* cuprite (cuprous oxide), uniaxial [111] strain of +3%: PBE+D3 lowest optical phonon at the zone centre (negative if imaginary) 55.01 cm⁻¹
* rhombohedral ScIn<sub>2</sub>AlO<sub>6</sub> (R3, rhombohedral): SevenNet-l3i5 (machine-learned potential) bulk modulus 170 GPa
* HfZrSi2O8 (I-4), -1% uniaxial strain along [001]: DFT-PBE (remark: doubtful) mean electron effective mass 9.33 electron masses
* InScN2 (Cm): DFT-r2SCAN volume 14.9 Å³ per atom
* tetragonal ordered CsCl<sub>0.5</sub>Br<sub>0.5</sub> (P4/mmm, tetragonal), ε<sub>biax</sub> = +2.4% in the (001) plane: PBE+D3(BJ) energy relative to the unstrained cell 4.425 meV/atom, mean in-plane stress, positive in tension 0.811 GPa
* orthorhombic CoNiGeSi (Pmc2<sub>1</sub>, orthorhombic), +3% strain along the [100] axis, no transverse cell relaxation: DFT-PBE density of states within about 0.2 eV of the Fermi level 0.343 states/eV per atom, energy relative to the unstrained cell 5.306 meV/atom, uniaxial stress, positive in tension 4.611 GPa
* TiSnSe4 (P3m1), -1% biaxial strain in the (0001) plane: DFT (LDA) energy relative to the unstrained cell 2.075 meV/atom, mean in-plane stress, positive in tension -1.477 GPa
* orthorhombic Sn<sub>3</sub>Zr<sub>3</sub>N<sub>8</sub> (Imm2, orthorhombic): MACE-MPA-0 (machine-learned potential) shear modulus (Hill average) 57.85 GPa, Young's modulus (Hill average) 153.4 GPa, Poisson's ratio (Hill average) 0.326, longitudinal speed of sound in a polycrystal 5.926 km/s, transverse speed of sound in a polycrystal 3.009 km/s, elastic Debye temperature 418.9 K
* InGa5PSb5 (Pmm2): LAK calculated smallest direct gap 0.565 eV
* Hg6ZnS7 (I-4m2), at 0.5 GPa: DFT (LDA) change in volume -0.705 %
* tetragonal PbSn (I-4m2, tetragonal): PW91 (remark: doubtful: it includes the strain energy of another functional's geometry) formation energy 0.10 eV per atom
* HfSeTe, ultrathin sheet, in-plane strain: +2%, biaxial: DFT-r2SCAN (remark: doubtful) electron affinity 4.65 eV
* WCr3O8 (Cmmm), +0.8% biaxial strain in the (001) plane: MACE-MPA-0 (machine-learned potential) energy relative to the unstrained cell 1.326 meV/atom, mean in-plane stress, positive in tension 2.444 GPa
* trigonal GeBi<sub>2</sub>Sb<sub>2</sub>S<sub>7</sub> (P-3m1, trigonal): MACE-MPA-0 (machine-learned potential) (remark: doubtful: it includes the strain energy of another functional's geometry) formation energy -0.26 eV per atom
* rhombohedral ordered Na<sub>0.5</sub>Li<sub>0.5</sub>NbO<sub>3</sub> (R32, rhombohedral): MACE-MPA-0 (machine-learned potential) (remark: without LO-TO splitting) highest zone-center phonon frequency 879 cm⁻¹
* trigonal Hf<sub>2</sub>ZrC<sub>2</sub>N (P3m1, trigonal), ε<sub>biax</sub> = +2.4% in the (0001) plane: SCAN density of states within about 0.2 eV of the Fermi level 0.166 states/eV per atom